First-principles data

r2SCAN meta-GGA predicts that SrLa$_2$Ag$_6$ (P6/mmm, No. 191) has a plasma frequency ω$_p$ of 4.11 eV, a √⟨v_F²⟩ of 4.95 ×10⁵ m/s, an interconnect figure of merit ρλ of 15.3 ×10⁻¹⁶ Ω m², a lowest plasma frequency ω$_p$ of 3.36 eV, a largest principal plasma frequency of 4.45 eV and a ρλ product along the best axis of 13.7 ×10⁻¹⁶ Ω m².
r2SCAN meta-GGA predicts that CoNi14Al (Amm2) has a plasma frequency ω$_p$ of 5.09 eV, a √⟨v_F²⟩ of 3.12 ×10⁵ m/s, an interconnect figure of merit ρλ of 8.35 ×10⁻¹⁶ Ω m², a lowest plasma frequency ω$_p$ of 4.65 eV, a largest principal plasma frequency of 5.30 eV and a ρλ product along the best axis of 7.21 ×10⁻¹⁶ Ω m².
r2SCAN meta-GGA gives MgHfAu2 (P4/mmm) a plasma frequency ω$_p$ of 6.50 eV, a √⟨v_F²⟩ of 7.94 ×10⁵ m/s, an interconnect figure of merit ρλ of 9.70 ×10⁻¹⁶ Ω m², a lowest plasma frequency ω$_p$ of 6.03 eV, a largest principal plasma frequency of 6.72 eV and a ρλ product along the best axis of 8.82 ×10⁻¹⁶ Ω m².
r2SCAN meta-GGA gives Fe$_3$IrPt$_6$ (P2$_1$/m, No. 11) a plasma frequency ω$_p$ of 2.84 eV, a √⟨v_F²⟩ of 2.47 ×10⁵ m/s, an interconnect figure of merit ρλ of 19.5 ×10⁻¹⁶ Ω m², a lowest plasma frequency ω$_p$ of 2.37 eV, a largest principal plasma frequency of 3.08 eV and a ρλ product along the best axis of 15.3 ×10⁻¹⁶ Ω m².
r2SCAN meta-GGA predicts that IrZn$_2$ (Pnma, No. 62) has a plasma frequency ω$_p$ of 4.64 eV, a √⟨v_F²⟩ of 6.14 ×10⁵ m/s, an interconnect figure of merit ρλ of 14.5 ×10⁻¹⁶ Ω m², a lowest plasma frequency ω$_p$ of 3.51 eV, a largest principal plasma frequency of 5.84 eV and a ρλ product along the best axis of 10.0 ×10⁻¹⁶ Ω m².
r2SCAN meta-GGA predicts that Sc$_8$CoGa$_3$ (P6$_3$mc, No. 186) has a plasma frequency ω$_p$ of 0.76 eV, a √⟨v_F²⟩ of 2.03 ×10⁵ m/s, an interconnect figure of merit ρλ of 198 ×10⁻¹⁶ Ω m², a lowest plasma frequency ω$_p$ of 0.59 eV, a largest principal plasma frequency of 0.83 eV and a ρλ product along the best axis of 177 ×10⁻¹⁶ Ω m².
r2SCAN meta-GGA predicts that Sc$_3$Pt$_2$Ga$_9$ (Immm, No. 71) has a plasma frequency ω$_p$ of 3.82 eV, a √⟨v_F²⟩ of 5.48 ×10⁵ m/s, an interconnect figure of merit ρλ of 19.9 ×10⁻¹⁶ Ω m², a lowest plasma frequency ω$_p$ of 2.53 eV, a largest principal plasma frequency of 4.51 eV and a ρλ product along the best axis of 14.1 ×10⁻¹⁶ Ω m².
r2SCAN meta-GGA gives MgCoSn$_4$ (P4/mmm, No. 123) a plasma frequency ω$_p$ of 4.45 eV, a √⟨v_F²⟩ of 6.02 ×10⁵ m/s, an interconnect figure of merit ρλ of 16.3 ×10⁻¹⁶ Ω m², a lowest plasma frequency ω$_p$ of 3.89 eV, a largest principal plasma frequency of 4.70 eV and a ρλ product along the best axis of 14.9 ×10⁻¹⁶ Ω m².
r2SCAN meta-GGA gives Sr$_6$Ge$_5$N$_2$ (Pmmn, No. 59) a plasma frequency ω$_p$ of 1.88 eV, a √⟨v_F²⟩ of 5.50 ×10⁵ m/s, an interconnect figure of merit ρλ of 76.9 ×10⁻¹⁶ Ω m², a lowest plasma frequency ω$_p$ of 0.32 eV, a largest principal plasma frequency of 3.16 eV and a ρλ product along the best axis of 27.2 ×10⁻¹⁶ Ω m².
r2SCAN meta-GGA gives La$_5$Rh (C2/m, No. 12) a plasma frequency ω$_p$ of 2.08 eV, a √⟨v_F²⟩ of 2.54 ×10⁵ m/s, an interconnect figure of merit ρλ of 31.5 ×10⁻¹⁶ Ω m², a lowest plasma frequency ω$_p$ of 1.74 eV, a largest principal plasma frequency of 2.34 eV and a ρλ product along the best axis of 25.4 ×10⁻¹⁶ Ω m².
r2SCAN meta-GGA predicts that Ti$_4$Mo$_2$Ge$_3$C$_3$ (C2/c, No. 15) has a plasma frequency ω$_p$ of 3.45 eV, a √⟨v_F²⟩ of 3.55 ×10⁵ m/s, an interconnect figure of merit ρλ of 16.0 ×10⁻¹⁶ Ω m², a lowest plasma frequency ω$_p$ of 2.19 eV, a largest principal plasma frequency of 4.08 eV and a ρλ product along the best axis of 11.5 ×10⁻¹⁶ Ω m².
r2SCAN meta-GGA gives Cr$_3$AlC (Pm$\bar{3}$m, No. 221) a plasma frequency ω$_p$ of 3.05 eV, a √⟨v_F²⟩ of 3.34 ×10⁵ m/s, an interconnect figure of merit ρλ of 17.9 ×10⁻¹⁶ Ω m² and a degree of transport spin polarisation of -46 %.
r2SCAN meta-GGA gives SrZn$_2$SnGe (I4mm, No. 107) a plasma frequency ω$_p$ of 3.73 eV, a √⟨v_F²⟩ of 7.68 ×10⁵ m/s, an interconnect figure of merit ρλ of 29.2 ×10⁻¹⁶ Ω m², a lowest plasma frequency ω$_p$ of 2.87 eV, a largest principal plasma frequency of 4.10 eV and a ρλ product along the best axis of 25.6 ×10⁻¹⁶ Ω m².
r2SCAN+U gives GdNi7O12 (Im-3) a plasma frequency ω$_p$ of 2.58 eV, a √⟨v_F²⟩ of 3.88 ×10⁵ m/s, an interconnect figure of merit ρλ of 31.4 ×10⁻¹⁶ Ω m² and a degree of transport spin polarisation of 100 %.
r2SCAN meta-GGA predicts that ScCoPtIn (F-43m) has a plasma frequency ω$_p$ of 4.12 eV, a √⟨v_F²⟩ of 6.34 ×10⁵ m/s and an interconnect figure of merit ρλ of 18.7 ×10⁻¹⁶ Ω m².
r2SCAN meta-GGA gives Ti$_2$IrAu$_2$ (Cmmm, No. 65) a plasma frequency ω$_p$ of 4.39 eV, a √⟨v_F²⟩ of 4.24 ×10⁵ m/s, an interconnect figure of merit ρλ of 12.1 ×10⁻¹⁶ Ω m², a lowest plasma frequency ω$_p$ of 3.03 eV, a largest principal plasma frequency of 5.26 eV and a ρλ product along the best axis of 8.82 ×10⁻¹⁶ Ω m².